DFT results

According to r2SCAN+rVV10, hexagonal Ba3Ca2Bi3 (No. 193) has a calculated E_g of 0.00 eV.
According to DFT (r2SCAN), Ta4VSi3 (I4/mcm) has a plasma frequency of 2.65 eV, a Fermi-surface rms average of v_F of 3.11 ×10⁵ m/s, a ρ·λ of 24.0 ×10⁻¹⁶ Ω m², a minimum unscreened plasma frequency of 2.58 eV, a largest principal plasma frequency of 2.79 eV and an electrical resistivity times electron mean free path (ρ·λ) for transport along the best axis of 23.1 ×10⁻¹⁶ Ω m².